| crystal | space group | case | method | remark | result |
|---|---|---|---|---|---|
| SrHOBr | P63mc | - | MGGAC | - | hole effective mass m_h* harmonically averaged over directions 1.502 m0 |
| Yb2O2Te | P-3m1, trigonal | pressurized to 3 GPa | DFT (r2SCAN) | 4f levels left out | hole effective mass m_h* harmonically averaged over directions 0.344 m0; G_H 73.35 GPa; Young's modulus (Voigt–Reuss–Hill average) 184.8 GPa; elastic stiffness c11 210.7 GPa; elastic stiffness c12 86.55 GPa |
| ordered CsK0.5Rb0.5Se3 | Cm, monoclinic | - | DFT-PBEsol | - | hole effective mass m_h* harmonically averaged over directions 1.663 m0; G_H 8.43 GPa; Young's modulus (Voigt–Reuss–Hill average) 21.38 GPa; Hill-averaged Poisson ratio 0.269; polycrystalline longitudinal elastic wave velocity v_l 2.489 km/s |
| Ca2GeSe4 | P2_1/m, monoclinic | - | DFT-PBEsol | - | hole effective mass m_h* harmonically averaged over directions 0.388 m0 |
| ordered Hf0.5Zr0.5O2 | P-4m2, tetragonal | (001) in-plane biaxial strain of +2.4%, no out-of-plane cell relaxation | DFT-PBEsol | doubtful | hole effective mass m_h* harmonically averaged over directions 1.370 m0 |
| C6H6N2O2Te | P-1, triclinic | - | r2SCAN+D3(BJ) | - | hole effective mass m_h* harmonically averaged over directions 2.170 m0 |
| Li4YSc3Te8 | C2/m | - | DFT-PBEsol | - | hole effective mass m_h* harmonically averaged over directions 0.235 m0; G_H 29.31 GPa; Young's modulus (Voigt–Reuss–Hill average) 72.94 GPa; Hill-averaged Poisson ratio 0.244; polycrystalline longitudinal elastic wave velocity v_l 4.078 km/s |
| Na2AgTlF6 | R3 | at 2.5 GPa | hybrid DFT (HSE06) | doubtful | hole effective mass m_h* harmonically averaged over directions 6.864 m0 |
| ordered Ga0.4Al0.6As0.2Sb0.8 | Cm, monoclinic | +1% uniaxial deformation along [010] | mBJ | - | hole effective mass m_h* harmonically averaged over directions 0.214 m0 |
| Cs2NaNF6 | Fm-3m | - | SCAN+rVV10 | doubtful | hole effective mass m_h* harmonically averaged over directions 7.260 m0 |
| Ag2CdZn3Ga2S8 | P1 | at 4 GPa | DFT-PBEsol | - | hole effective mass m_h* harmonically averaged over directions 0.448 m0 |
| CdGaAlSe2TeS | P1, triclinic | - | DFT-PBEsol | doubtful | hole effective mass m_h* harmonically averaged over directions 0.417 m0 |
| BaSr2CdTe4 | P2/m, monoclinic | - | DFT-PBEsol | - | hole effective mass m_h* harmonically averaged over directions 0.267 m0; G_H 15.18 GPa; Young's modulus (Voigt–Reuss–Hill average) 39.84 GPa; Hill-averaged Poisson ratio 0.312; polycrystalline longitudinal elastic wave velocity v_l 3.196 km/s |
| Li2O | Pnma, orthorhombic | -1.5% uniaxial deformation along [001] | r2SCAN-L | - | hole effective mass m_h* harmonically averaged over directions 1.606 m0 |
| Ga2BPAs2 | Imm2, orthorhombic | (001) in-plane biaxial strain of +3%, no out-of-plane cell relaxation | r2SCAN+D3(BJ) | - | hole effective mass m_h* harmonically averaged over directions 0.172 m0; strain energy 21.29 meV atom⁻¹; average in-plane normal stress (+ tensile, − compressive) 5.792 GPa |
| Ba2AgSbO6 | I4/m, tetragonal | +1.2% uniaxial deformation along [001] | revTPSS | doubtful | hole effective mass m_h* harmonically averaged over directions 2.046 m0 |
| rhombohedral BiFeO3 | R3c | +2% biaxial strain in the (11-20) plane, other dimensions held | HISS | doubtful | hole effective mass m_h* harmonically averaged over directions 2.437 m0 |
| SrTa2O6 | P-31m | +2.4% biaxial strain in the (10-10) plane | hybrid DFT (HSE06) | doubtful | hole effective mass m_h* harmonically averaged over directions 4.817 m0 |
| Sc2GeSe4 | C2/m | - | HLE16 | - | hole effective mass m_h* harmonically averaged over directions 0.752 m0 |
| ordered Cs2AuAs0.5P0.5 | Amm2, orthorhombic | -1.6% uniaxial deformation along [100] | TASK | - | hole effective mass m_h* harmonically averaged over directions 1.172 m0 |
| C14H10P4 | P-1, triclinic | - | rVV10 | - | hole effective mass m_h* harmonically averaged over directions 1.663 m0; G_H 3.80 GPa; Young's modulus (Voigt–Reuss–Hill average) 10.39 GPa; Hill-averaged Poisson ratio 0.368 |
| SrCaGeO4 | Cmcm, orthorhombic | - | hybrid DFT (HSE06) | doubtful | hole effective mass m_h* harmonically averaged over directions 1.305 m0 |
| GeO2 | P2_1, monoclinic | - | DFT (LDA) | doubtful | hole effective mass m_h* harmonically averaged over directions 3.073 m0 |
| YTaN2O | P4mm, tetragonal | - | hybrid DFT (HSE06) | doubtful | hole effective mass m_h* harmonically averaged over directions 0.617 m0 |
| TiS2O6 | P-3m1, trigonal | - | optB88-vdW | - | hole effective mass m_h* harmonically averaged over directions 1.224 m0 |
| CdZrF6 | Cmme, orthorhombic | - | HLE16 | - | hole effective mass m_h* harmonically averaged over directions 3.442 m0 |
| KCNS | Pbcm, orthorhombic | uniaxially strained by +3% along [100], zero transverse strain | DFT (LDA) | doubtful | hole effective mass m_h* harmonically averaged over directions 1.394 m0 |
| Pb3O4 | Pbam, orthorhombic | +1% uniaxial deformation along [100] | optB88-vdW | - | hole effective mass m_h* harmonically averaged over directions 0.589 m0 |
| Zn4S2SeTe | Pm | - | DFT-PBEsol | - | hole effective mass m_h* harmonically averaged over directions 0.276 m0 |
| ordered Ga0.2Al0.8As | I-4m2, tetragonal | - | DFT-PBEsol | - | hole effective mass m_h* harmonically averaged over directions 0.203 m0 |
| RhTeCl | C2/m, monoclinic | - | r2SCAN+D3(BJ) | - | hole effective mass m_h* harmonically averaged over directions 1.212 m0 |
| C10H10O4Te2 | P-1 | at 1.5 GPa | SG4 | - | hole effective mass m_h* harmonically averaged over directions 1.040 m0 |